Computed values

Within DFT (r2SCAN), Ga6AlN3As4 in Imm2 is found to have a volume per atom of 17.2 Å³ per atom.